First-principles data

| Formula | Symmetry | Case | Functional | Remark | Result |
|---|---|---|---|---|---|
| LiScPb2O6 | R3, No. 146 | ε_[11-20] = -0.8%, uniaxial | PBEsol | doubtful | one-third of the trace of the high-frequency dielectric tensor 6.273; n_avg (long-wavelength limit, mean over directions) 2.505 |
| Mg4As2O | I4/mmm, No. 139 | - | MS-PBEl | - | V/N 16.8 Å3/atom |
| WSn2 | I4/mcm, No. 140 | - | PBEsol | - | elastic stiffness constant C33 302.3 GPa; elastic stiffness constant C44 76.13 GPa; free-carrier plasma energy averaged over all directions 3.466 eV; intraband plasma frequency ω_p (E ∥ ab) 3.635 eV; direction-averaged ρλ 20.66 10⁻¹⁶ Ω m²; ρλ perpendicular to the c-axis 19.38 10⁻¹⁶ Ω m² |
| Zn4InGaO7 | P63/mmc, No. 194 | (0001)-plane biaxial strain: -2.4% | r2SCAN | without LO-TO splitting | highest optical phonon frequency at Γ 661 1/cm |
| LuAlO3 | R32, No. 155 | - | HSE06 | - | calculated E_g 6.01 eV |
| wurtzite AlP | P63mc | -1% biaxial strain in the (0001) plane | GFN1-xTB (tight binding) | - | E_strain 2.124 meV per atom; avg. in-plane stress (+ = tension) -1.621 GPa |
| ordered MgSe0.75Te0.25 | Cm, No. 8 | - | mBJ | - | calculated E_g 3.22 eV |
| ordered BeZn1.5Cd0.5Se2Te | P1, No. 1 | - | r2SCAN | without LO-TO splitting | highest optical phonon frequency at Γ 483 1/cm |
| Ti4PtLi | P4/mmm | -0.8% biaxial strain in the (110) plane | r2SCAN | without LO-TO splitting | highest optical phonon frequency at Γ 398 1/cm |
| LaIrGe2Sn | I4mm, No. 107 | - | r2SCAN-L | - | V/N 22.0 Å3/atom |
| LaRhIn2 | Cmcm, No. 63 | - | LDA | doubtful: it includes the strain energy of another functional's geometry | formation enthalpy -0.69 eV/atom |
| SrCu2SiTe4 | I222 | - | PET-OMat-S (machine-learned potential) | - | V/N 29.7 Å3/atom |
| AuCu4Ag | F-43m, No. 216 | at the lattice parameters of AuCu4In | r2SCAN | without LO-TO splitting | highest optical phonon frequency at Γ 304 1/cm |
| Ba2CuAuO4 | P4/mmm | -3% biaxial strain in the (100) plane | r2SCAN | - | V/N 16.2 Å3/atom |
| CsK2InCl6 | R3, No. 146 | - | HSE06 | - | calculated minimum direct band gap 5.330 eV |
| Rb3CrO3F3 | R3 | on the lattice of Rb3MoO3F3 | r2SCAN | without LO-TO splitting | highest optical phonon frequency at Γ 902 1/cm |